First-principles data

ZrIrSn (space group P-62c) / r²SCAN / net moment: 0.00 μB/atom